Simulation summary

crystal & symmetry & case & method & remark & result \\
\hline
clean IrO2(110) surface & - & etch step XeF2(g) → F (on 1 Ir) + XeF (near the surface, with no covalent bond to it) (XeF2 breaking its Xe-F bond), simulation cell with a 1.20 nm² cross-section parallel to the surface & r2SCAN+rVV10 & - & zero-point correction to the reaction energy (from the separated reactants to the product) 0.04 eV \\
polar orthorhombic (Pca21) Hf0.5Zr0.5O2 with Mg on 3.12% of the cation sites and compensating vacancies on 1.56% of the O sites & - & (111) film at +2% biaxial strain, one quasi-random Zr16Hf15MgO63 cell, single domain, axis 1 the long one and 3 along the polarization as counted from fluorite & GGA-PBEsol & not checked against measurements & piezoelectric constant e33 -1.17 C/m²; piezoelectric constant e31 -2.04 C/m²; piezoelectric constant e32 -1.67 C/m²; piezoelectric constant e15 -0.33 C/m²; piezoelectric constant e24 0.77 C/m² \\
a free-standing (112) film of 6 cation layers cut from tetragonal (P42/nmc) Hf0.5Zr0.5O2 & - & indexed on a 3.6 × 3.6 × 5.2 Å cell, Hf and Zr in alternate planes, bare & LDA on r2SCAN+rVV10 geometries & not checked against measurements & energy of the crystal that it was cut from relative to the bulk monoclinic (P21/c) phase 84.7 meV per cation \\
tungsten & Im-3m & [100] tensile deformation with full transverse and shear relaxation & r²SCAN & - & strain energy (at 15% tensile strain) 314.2 meV/atom; strain energy (at 17.5% tensile strain) 387.2 meV/atom; strain energy (at 20% tensile strain) 455.9 meV/atom \\
homogeneous gas reaction in which WF6 and SiCl4 swap ligands to yield WClF5 and SiCl3F & - & - & transition-state theory with Eckart tunneling on ωB97M-V//ωB97X-D3(BJ) & not checked against measurements & log10 of the rate constant in cm³ molecule⁻¹ s⁻¹ (100 °C, high-pressure limit) -33.8; log10 of the rate constant in cm³ molecule⁻¹ s⁻¹ (200 °C, high-pressure limit) -29.7; log10 of the rate constant in cm³ molecule⁻¹ s⁻¹ (300 °C, high-pressure limit) -27.1; log10 of the rate constant in cm³ molecule⁻¹ s⁻¹ (400 °C, high-pressure limit) -25.2 \\
gas-phase dissociative ionization e⁻ + BiPh2 → BiPh⁺ + Ph + 2 e⁻ & - & - & ωB97M-V//ωB97X-D3(BJ) & not checked against measurements & thermochemical threshold energy at 0 K 9.53 eV \\
amorphous In-Ga-Zn oxide (In:Ga:Zn = 2:2:1) & - & O atom (bonded to 2 In, 1 Ga and 1 Zn at 1.91 to 2.39 Å), defect-free, quenched sample 1 & HSE06 on r2SCAN geometries & such values missed their lab check; a learned potential made the glass & quadrupole coupling C_Q of ¹⁷O -1.84 MHz \\
decomposition of surface-bound SiF4 to surface-bound SiF3 and fluorine adatom on Mo(110) & - & - & harmonic transition-state theory on rev-vdW-DF2 & this method missed its lab check on barriers; the saddle is mainly another motion than the bond's breaking & log10 of the forward rate constant in s⁻¹ (200 °C) 10.4; log10 of the forward rate constant in s⁻¹ (300 °C) 10.7; log10 of the forward rate constant in s⁻¹ (400 °C) 10.8; log10 of the backward rate constant in s⁻¹ (300 °C, per site at unit coverages) 2.9; log10 of the reaction probability per collision from the gas (300 °C) -2.5 \\
bare NiAl(110) & - & C atom (in C4F4; bonded to F and C, and to Ni and Al of the surface) of reacted hexafluorobutadiene (split into 2 × F (on Al) and C4F4 (on Al and Ni)), coverage 1.08 per nm² & r2SCAN on r2SCAN+rVV10 geometries & other products may be lower & Bader charge of C (ground state) 0.24 e; Bader charge of C (with the core hole, counting its charge) -0.60 e; adsorbate's gain of Bader electrons with the core hole (which overstates the charge transfer) 0.79 \\
LaF3(0001) slab & - & ligand transfer F* + Hacac → acac* + HF, which hands acac to a top La atom (originally bonded to 9 F), simulation cell with a 1.33 nm² cross-section parallel to the surface & r2SCAN+rVV10 & other bonds change too & zero-point correction to the activation barrier (from the adsorbed state) -0.08 eV; zero-point correction to the transition-state energy (relative to the separated reactants) -0.01 eV \\
Ga2O3 (amorphous) & - & Ga atom (bonded to 4 O; 3.92 Å from the defect) at an O vacancy (charge 0; the missing O was bonded to 4 Ga; nearest metals Ga at 1.5 Å, Ga at 1.8 Å, Ga at 2.3 Å, Ga at 2.3 Å and Ga at 3.4 Å) & HSE06 on r2SCAN geometries & such values missed their lab check; a learned potential made the glass & quadrupole coupling C_Q of ⁷¹Ga -18.4 MHz \\
perovskite-structured CaTiO3 & - & SG Pnma, stress = 0 & GGA-PBEsol & not checked against measurements; its symmetry isn't settled & lowest zone-center optical phonon (20-atom cell, no LO-TO splitting) 8 cm-1; highest zone-center optical phonon (20-atom cell, no LO-TO splitting) 797 cm-1 \\
TiAlN2 & I41/amd & H_i diffusion, without tunneling correction, fastest direction, parallel to the (001) plane & PBEsol + harmonic transition-state theory on rescaled r2SCAN geometries and vibrations & not checked against measurements; most of the impurity would be trapped at vacancies, so a measured diffusivity would be lower & log10 of the diffusivity in m²/s (100 °C) -9.2; log10 of the diffusivity in m²/s (400 °C) -8.1; log10 of the diffusivity in m²/s (800 °C) -7.6; activation energy of diffusion (Arrhenius slope at 400 °C) 0.19 eV; log10 of the diffusion prefactor D0 in m²/s (400 °C) -6.7 \\
unpassivated, adsorbate-free p(2x2) Si0.5Ge0.5(100) with buckled surface dimers & - & GeCl4 adsorbed, cell footprint 1.22 nm² & r2SCAN+rVV10 & not checked against measurements; one random arrangement of the alloy & molecular adsorption energy (negative if bound) -0.48 eV \\
breakup of surface-bound C2H5 into an adsorbed CH3CH fragment and one hydrogen adatom on the scandium/silicon-terminated (010) face of ScSi (c the shortest axis, b the longest) & - & - & RPBE//rev-vdW-DF2 & not checked against measurements & reaction energy (each species adsorbed separately) 0.93 eV \\
CH2CNC adsorbed on the Ru (10-15) facet & - & - & r2SCAN+rVV10//rev-vdW-DF2 & the same calculation in rev-vdW-DF2 missed its lab check & formation energy (against CH4(g), NH3(g) and H2(g)) 3.63 eV \\
In-P bond-breaking step in wet etching of InP (modeled by the In(OH)2(H2O)-PH2 cluster) by liquid water & - & pure-water hydrolysis, 4 explicit water molecules added & LC-ωPBE-D3(BJ)/SMD//B3LYP-D4 & this method missed its lab check; includes the metal's uptake of water; the metal may hold too few waters & Gibbs energy of the reactant complex relative to the separated reactants (25 °C) 2.0 kJ/mol; Gibbs energy of the first transition state relative to the separated reactants (3 H transfers, 25 °C) 73.6 kJ/mol; Gibbs energy of the intermediate relative to the separated reactants (with the bond whole and no new group other than water on the metal, 25 °C) 24.4 kJ/mol; Gibbs energy of the product complex relative to the separated reactants (25 °C) 20.4 kJ/mol \\
fourth intermediate in the aqueous cleavage of the Si-N bond of Si(CH3)(NH2)2-NHSiH3 (a cluster model of SiCN) by H3PO4 & - & 3 further explicit waters, etchant at 1 mol/L, associative path; at this point: adduct & ωB97M-V/SMD//B3LYP-D4 & - & Si-N Wiberg bond order (bond to the leaving group) 0.41; intrinsic atomic orbital charge on the central Si 1.67 e; intrinsic atomic orbital charge on the leaving N -0.93 e; Si-O Wiberg bond order (new bond) 0.65 \\
In2O3 (amorphous) & - & O atom (of a hydroxyl; neighbours In at 2.18 Å (which has 6 O), In at 2.23 Å (5 O), In at 2.36 Å (6 O); H at 0.984 Å; 0.98 Å from the defect) at interstitial H (charge +1; as a hydroxyl; nearest metals In at 2.5 Å, In at 2.6 Å, In at 2.9 Å, In at 3.1 Å and In at 3.3 Å) & r2SCAN with a full core hole & such values missed their lab check; a learned potential made the glass; the structure isn't a minimum in HSE06 & shift of the onset of the O K-edge absorption (relative to the same atom without the defect) 2.02 eV; shift of the centroid of the O K-edge absorption (relative to the same atom without the defect) 0.71 eV \\
wurtzite gallium nitride & P63mc & Co_Ga defect, charge -1, spin 3/2, about C3v symmetry, nucleus: N with 4 Ga at 1.93 to 1.96 Å, 4.92 Å from the atom with the most spin, mean of 6 alike & HSE06 & - & isotropic ¹⁴N hyperfine coupling a 0.55 MHz; axial ¹⁴N hyperfine coupling b (A∥ = a + 2b) 0.10 MHz; quadrupole coupling eQVzz/h of ¹⁴N -0.20 MHz; field-gradient asymmetry η 0.43; net spin on the atom (in its Voronoi cell) 0.004 electrons; net s spin on the atom (in its PAW sphere) 0.001 electrons \\
Cl-covered Ge(111) with one adatom bound to each topmost Ge & - & etch step (*Ge)3GeCl + H2O(g) → (*Ge)3Ge(OH) + HCl(g) (H2O replacing Cl), computational cell spanning 1.25 nm² in the surface plane & transition-state theory on r2SCAN+rVV10 & this method missed its lab check on barriers & log10 of the rate of crossing the barrier in s⁻¹ (from the gas at 1 Torr, per free site, 25 °C) -9.4; log10 of the rate of crossing the barrier in s⁻¹ (from the gas at 1 Torr, per free site, 250 °C) -4.8; log10 of the rate of crossing the barrier in s⁻¹ (from the gas at 1 Torr, per free site, 600 °C) -2.2; log10 of the rate constant of crossing the barrier in s⁻¹ (from the adsorbed state, 25 °C) -3.4 \\
amorphous Ga-Zn oxide (Ga:Zn = 1:1) & - & Zn atom (bonded to 4 O; 3.76 Å from the defect) at an O vacancy (charge 0; the missing O was bonded to 1 Ga and 2 Zn; nearest metals Ga at 1.4 Å, Zn at 1.6 Å, Zn at 2.2 Å, Ga at 3.1 Å and Ga at 3.5 Å) & r²SCAN & not checked against measurements; a learned potential made the glass; with the core hole its sign may differ & initial-state Zn 1s binding-energy shift (relative to its element's mean in the defect-free film) 0.33 eV; initial-state Zn 1s binding-energy shift (relative to the same atom without the defect) -0.09 eV \\
isolated neutral Ti–Ge diatomic system & - & lowest unrestricted SCF solution located & scalar-relativistic Hartree-Fock & unlike r2SCAN's & net number of unpaired spins (0.3 Å apart) 2; net number of unpaired spins (0.35 Å apart) 2; net number of unpaired spins (1.8 Å apart) 4; net number of unpaired spins (2 Å apart) 0.00; net number of unpaired spins (2.2 Å apart) 0.00 \\
missing oxygen atom in a low-density amorphous InGaZnO4 network of 4.75 g/cm³ & - & simulation cell of 168 atoms, sample ID 7, Fermi level at the conduction band bottom, energies vs. ½O2 & HSE06 (relaxed in HSE06) & a learned potential made the glass; not checked against measurements & formation energy at the most stable site (charge +2) 2.85 eV; formation energy at the most stable site (charge 0) 2.45 eV \\
gas-phase reaction BMe2(OEt) → BMe2(OH) + C2H4 & - & - & transition-state theory on ωB97M(2)//PBE0-D3(BJ) & not checked against measurements & log10 of the high-pressure rate constant in s⁻¹ (200 °C) -16.4; log10 of the high-pressure rate constant in s⁻¹ (300 °C) -11.2; log10 of the high-pressure rate constant in s⁻¹ (400 °C) -7.4 \\
rutile titanium dioxide & P42/mnm & Ru_Ti defect & DD-RSH-CAM & - & emission width at 300 K (electron capture at charge +1) 0.67 eV \\
amorphous InGaZnO_x (In/Ga/Zn molar ratio 1/3/6) & - & Ga atom (bonded to 4 O at 1.81 to 1.92 Å) (the higher in coupling of 2 such), defect-free quenched configuration #4 & HSE06 on r2SCAN geometries & such values missed their lab check; a learned potential made the glass; the sign means little, as η is near 1 & quadrupole coupling C_Q of ⁷¹Ga 19.6 MHz \\
α-Al2O3 & R-3c & Sn on Al's site, charge 0, spin 1/2, about C3 symmetry, nucleus: Al with 6 O at 1.85 to 2.01 Å, 4.94 Å from the atom with the most spin, mean of 3 alike & r2SCAN on HSE06 geometries & this charge is never the stable one; the isotropic part lacks core polarization & isotropic ²⁷Al hyperfine coupling a 4.18 MHz; axial ²⁷Al hyperfine coupling b (A∥ = a + 2b) 0.23 MHz \\
C/Rh(111) & - & most favorable site, 1.8 C atoms nm⁻² & RPBE on rescaled rev-vdW-DF2 geometries & the same calculation in rev-vdW-DF2 missed its lab check on pure metals & adsorption energy (C taken from gaseous CH4 minus 2 H2, negative if exothermic) 1.67 eV \\
isolated neutral Be–Ag diatomic system & - & lowest-energy state found, with respect to the isolated atoms & scalar-relativistic r2SCAN & not checked against measurements & interaction energy (1.5 Å apart) 2.185 eV; interaction energy (1.6 Å apart) 0.752 eV; interaction energy (1.8 Å apart) -0.811 eV; interaction energy (2 Å apart) -1.399 eV \\
silicon & Fd-3m & [211] tensile deformation with full transverse and shear relaxation & HSE06 on r2SCAN geometries & on a coarse k-mesh that may miss the band edges & band gap (at r2SCAN's highest stress) 0.00 eV \\
gaseous NiH2 & - & name: nickel dihydride & binary-encounter-Bethe (BEB) theory on Hartree-Fock orbitals with an ωB97M-V threshold & not checked against measurements; its ionization threshold is unsure; Hartree-Fock's electronic state may differ from DFT's; a ground state's spin is unsure & peak total electron-impact ionization cross section 4.13 Å²; electron energy at the peak of the ionization cross section 71 eV \\